Formula	Space group	System	Theory	Remark	Defect formation energy [eV]
trigonal Ag2Au3In4	P3m1, no. 156	neutral In antisite on the Au site (next to 4 Ag and 4 In), 36-atom simulation cell, with respect to the elemental phases	rMS-RPBEl	doubtful: it includes the strain energy of another functional's geometry	0.45
rhombohedral Mg2Pt3Si	R-3m, no. 166	neutral vacant Mg site, 24-atom simulation cell, with respect to the elemental phases	LDA	doubtful: it includes the strain energy of another functional's geometry	2.47
tetragonal MnNa2Se4Sn	P-4, no. 81	neutral interstitial Cu, 32-atom simulation cell, with respect to the elemental phases	rMS-RPBEl	doubtful: it includes the strain energy of another functional's geometry	1.24
rhombohedral InNi3Se2Sn	R-3m, no. 166	neutral Sn antisite on the In site, 28-atom simulation cell, with respect to the elemental phases	r²SCAN+SOC	-	0.51
monoclinic Al3AsIn4Sb6	Cm, no. 8	neutral As self-interstitial, 42-atom simulation cell, with respect to the elemental phases	LDA	doubtful: it includes the strain energy of another functional's geometry	1.71
rhombohedral CaSSeSr	R3m, no. 160	neutral vacant Se site, 28-atom simulation cell, with respect to the elemental phases	r2SCAN	-	5.17
NbPd14Al	P4/mmm	neutral O interstitial, 32-atom cell, from the pure elements	r2SCAN	-	-0.27
orthorhombic GeLa3Se2	Immm, no. 71	neutral Se self-interstitial, 30-atom simulation cell, with respect to the elemental phases	HSE06	doubtful: it includes the strain energy of another functional's geometry	0.41
tetragonal AgLiO4Sr2	P4/mmm, no. 123	neutral vacant Ag site, 32-atom simulation cell, with respect to the elemental phases	HSE06	doubtful: it includes the strain energy of another functional's geometry	3.79
CaLa9Y2	P4/mmm	neutral La vacancy (site 1 of 4), 24-atom cell, from the pure elements	r2SCAN	-	1.30
tetragonal CrPd6V	P4/mmm, no. 123	neutral interstitial C, 32-atom simulation cell, with respect to the elemental phases	PBEsol	-	1.09
La3Pt4Zn4	C2/m	neutral La interstitial, 33-atom cell, from the pure elements	r2SCAN	-	1.67